Simulation summary

Within RPBE//r²SCAN+rVV10, the reaction Hf* + Cl* + H2(g) → HfH* + HCl(g) at a top Hf atom (originally bonded to 4 O and 3 Cl) on chlorinated m-HfO<sub>2</sub>(-111) with 9.2 Cl/nm² (1.31 nm² cell) (remark: not checked against measurements; includes the strain of a crowded layer; may include a rearrangement of the surface) is found to have a reaction energy of the ligand uptake step of 0.10 eV.